Compound & Symmetry & Theory & Remark & DOS within ~0.2 eV of EF [states/eV per atom] \\
\hline
orthorhombic TaNbV2N4 & #25 & PBEsol & doubtful & 0.124 \\
trigonal Y2SbTe2S & #164 & SCAN & - & 0.525 \\